Lu6Y4Te15 [C2/m] / HSE06 / theoretical band-gap energy 1.1 eV
Hf2TiO6 [C2/c] / r²SCAN / self-trapping energy of the electron polaron 0.78 eV / energy of the self-trapped electron level below the conduction band edge 1.70 eV / energy gain from electron self-localization on a metal or metalloid atom 0.78 eV